{"compound": "Ru₂Si in contact with Si(111), with interfacial Ge", "method": "r²SCAN", "interface energy [J/m²]": 0.32}
{"compound": "Rh₂Sn in contact with AlN(0001̄)", "method": "r²SCAN", "interface energy [J/m²]": 2.27}
{"compound": "Nb₃Te in contact with 6H-SiC(0001̄)", "method": "r²SCAN", "interface energy [J/m²]": 1.76}
{"compound": "HfRu in contact with Ge(110)", "method": "r²SCAN", "interface energy [J/m²]": 1.09}